{"compound": "hafnium oxide (HfO2)", "space_group": "Pca21, orthorhombic", "system": "hydrogen-titanium pair (H_i–Ti_Hf), charge 0, spin 1/2, about C1 symmetry, nucleus: H with 1 O at 0.97 Å, 1 Ti at 2.30 Å and 1 Hf at 2.43 Å, part of the defect, 2.3 Å from the atom with the most spin", "method": "HSE06 hybrid DFT", "remark": "the electron may be partly the host's own", "smallest-magnitude principal value of the ¹H hyperfine tensor [MHz]": -2.22, "median-magnitude eigenvalue of A(¹H) [MHz]": -3.11, "¹H HFC A_zz (principal value of largest magnitude) [MHz]": 18.1}
{"compound": "the aqueous conversion of [Ti(C5H7O2)2(H2O)2]²⁺ (octahedral, singlet, ligand bound by 4 carbonyl O) to [Ti(C5H7O2)(C5H8O2)(OH)(H2O)]²⁺ (octahedral, singlet, ligand bound by 4 carbonyl O, protonated at C)", "system": "balanced by liquid water; ligand, in any protonation state: acetylacetonate", "method": "r2SCAN-D4/SMD//B3LYP-D4 with no outer waters", "remark": "not checked against measurements", "standard free energy change ΔG° at 25 °C [kJ/mol]": 8.8}
{"compound": "Ni/Si-terminated NiSi(010) with one Ni atom 0.1 Å below the surface replaced by Mg", "system": "axes b < a < c", "method": "r2SCAN+rVV10 on rescaled rev-vdW-DF2 geometries", "remark": "the same calculation in rev-vdW-DF2 missed its lab check on pure metals; metastable, as a structure with a displaced host atom lies lower", "incorporation energy of Mg in place of Ni with respect to crystalline Mg and ferromagnetic crystalline Ni [eV]": 0.01, "segregation energy relative to the equivalent site 5.0 Å below the surface (negative if this site is favored) [eV]": -2.70}
{"compound": "reaction N2H4* → 2 NH2* on Ru(0001) precovered with 1.3 cod per nm²", "system": "1.59 nm² cell, cod: 1,5-cyclooctadiene", "method": "rev-vdW-DF2", "remark": "this method missed its lab check on clean surfaces' barriers; any barrier to entering the layer is left out", "transition-state energy referenced to the vapor-phase reactant [eV]": -1.07}
{"compound": "interstitial F near the interface of Si4O5N2 on Si(001)", "system": "0.6 Å into the amorphous Si4O5N2 from interface 2, bonded to 1 Si at charge +1, bonded to 1 Si at charge -1, Fermi level at the VBM of Si, against F2 molecules", "method": "HSE06 hybrid DFT", "remark": "one site in one model; includes a wider rearrangement of the stack; not checked against measurements", "formation energy (q = +1) [eV]": -4.04}
{"compound": "amorphous In-Ga-Zn oxide (In:Ga:Zn = 1:3:2)", "system": "Zn atom (bonded to 4 O; 3.20 Å from the defect) at an O vacancy (charge +2; the missing O was bonded to 2 In and 1 Ga; nearest metals In at 2.2 Å, Ga at 2.8 Å, In at 3.0 Å, Zn at 3.2 Å and Ga at 3.3 Å)", "method": "r2SCAN meta-GGA", "remark": "such values missed their lab check; a learned potential made the glass", "⁶⁷Zn quadrupole coupling constant (C_Q) [MHz]": 30.4, "electric field gradient asymmetry parameter": 0.59}
{"compound": "amorphous HfO2 on monolayer WS2", "system": "Hf atom (bonded to 5 O at 2.07 to 2.17 Å and 1 Hf at 3.42 Å; 1.9 Å from the defect's centre; 5.0 Å into the amorphous HfO2 from the interface) at an O vacancy (charge 0; 3.2 Å into the amorphous HfO2 from the interface) in a stack", "method": "r2SCAN ΔSCF on HSE06+D3(BJ) geometries", "remark": "atoms' shifts narrowly missed their lab check; one small model of the interface; the frozen core made Hf's shifts 21% too large in test molecules", "core-level shift (CLS) of Hf 4f from its mean binding energy inside the pristine (defect-free) amorphous HfO2 [eV]": -0.57}
{"compound": "H_i near the a-La2O3/a-SiO2 interface", "system": "4.2 Å into the amorphous SiO2 from interface 1, bonded to 1 O at charge +1, bonded to 1 Si at charge -1", "method": "TASK", "remark": "one site in one model; a metastable level in HSE06; not converged with the cell's size; its depth differs with its charge; the same calculation in HSE06 missed its lab check", "ε(+1/0) − E_VBM, a-La2O3 [eV]": 3.53}
{"compound": "reaction Si2H6* + Cl* → SiH3SiH2* + HCl* on Ru/Si-terminated CsCl-type RuSi(110) precovered with 7.2 Cl per nm²", "system": "0.97 nm² cell", "method": "harmonic transition-state theory on r2SCAN+rVV10//rev-vdW-DF2", "remark": "the same calculation in rev-vdW-DF2 missed its lab check on clean surfaces' barriers; the surface itself rearranges; the layer rearranges into a higher form than its reference, and a lower one may exist; the barrier may be far too high, as the path may not begin at the reactant's lowest pose", "log10 of the forward rate coefficient in s⁻¹ per surface site at 200 °C, for unit coverages of the reactants": -2.5, "log10 of the forward rate coefficient in s⁻¹ per surface site at 300 °C, for unit coverages of the reactants": 0.5, "log10 of the forward rate coefficient in s⁻¹ per surface site at 400 °C, for unit coverages of the reactants": 2.6}
{"compound": "N on O's site near the interface of SiO2 on the polar faces of Al0.25Ga0.75N", "system": "1.2 Å into the amorphous SiO2 from interface 2, the N face, (000-1), of Al0.25Ga0.75N against SiO2, at a site bonded to 2 Si", "method": "HISS", "remark": "one site in one model; shallow levels aren't counted; includes a wider rearrangement of the stack", "stable defect charge at E_F − E_V = 0, with E_V that of Al0.25Ga0.75N [e]": 2, "stable charge q at the Al0.25Ga0.75N conduction-band edge Fermi level position [e]": -1}
{"compound": "hydroxylated monoclinic ZrO2(-111), with 4.5 bridging OH per nm²", "system": "Cl atom (bonded to Si; one of 3 alike) of intact adsorbed Si2Cl6, coverage 0.75 per nm²", "method": "r2SCAN ΔSCF on r2SCAN+rVV10 geometries", "remark": "not checked against measurements; partly dissociated, with a bond stretched by over 18%; a bond of the surface opens", "Cl 2p3/2 core-level shift (CLS) from the line of Cl bound to Si in gas-phase Si2Cl6 [eV]": -2.37, "initial-state contribution to the chlorine 2p3/2 chemical shift from chlorine bonded to silicon in Si2Cl6 vapour [eV]": -1.47, "screening contribution to the Cl 2p3/2 binding energy shift with respect to Cl bound to Si in gaseous Si2Cl6 [eV]": -0.90}
{"compound": "β-Si3N4(0001) functionalized with 6.0 NH2 and 6.0 NH per square nanometer", "system": "reaction N-H* + Si(NCO)4 → N-Si(NCO)3* + HNCO (first ligand exchange), 1.50 nm² cell", "method": "transition-state theory on rev-vdW-DF2//r2SCAN+rVV10", "remark": "r2SCAN+rVV10 missed its lab check on barriers", "common logarithm of the rate coefficient in s⁻¹ for reaction from the adsorbed state at T = 300 °C": 10.3, "common logarithm of the rate coefficient in s⁻¹ for reaction from the adsorbed state at T = 400 °C": 10.6}